Simulation summary

Crystal & System & Theory & Remark & Result \\
\hline
Ru(acac)2(CO)2* → Ru(acac)(CO)2* + acac* on Ru(0001) with 23.9 B nm⁻² preadsorbed & 1.59 nm² cell, acac: acetylacetonate & optB88-vdW//rev-vdW-DF2 & the same calculation in rev-vdW-DF2 missed its lab check on clean surfaces' barriers; the surface itself rearranges; the search may have missed a lower arrangement of the layer; only an estimate, as no saddle converged & reaction barrier measured from the adsorbed reactant 1.86 eV; transition-state energy referenced to the vapor-phase reactant -0.23 eV \\
dissociation of MoP(PF3)* into MoP* and PF3* on Mo/N-terminated β-Mo2N(001) & - & optB88-vdW//rev-vdW-DF2 & the same calculation in rev-vdW-DF2 missed its lab check; an earlier saddle may be higher; further bonds break past the saddle & reaction barrier measured from the adsorbed reactant 0.53 eV \\
Rh(cod)* → Rh(cyclo[CH2CH2CHCHCH2CHCHCH])* + H* on Rh(100) & cod: 1,5-cyclooctadiene & rev-vdW-DF2 & this method missed its lab check & reaction barrier measured from the adsorbed reactant 0.84 eV \\
cleavage of Al(CH3)F* into Al(CH3)* and F* on RhAl(110) with Al/Rh termination and 6.9 preadsorbed Al(CH3) per nm² & 1.01 nm² surface supercell & rev-vdW-DF2 & this method missed its lab check on clean surfaces' barriers; the layer rearranges into a higher form than its reference, and a lower one may exist; an adsorbed state may be short-lived; the saddle has no imaginary mode on a rigid slab; the surface itself rearranges & reaction barrier measured from the adsorbed reactant 1.49 eV \\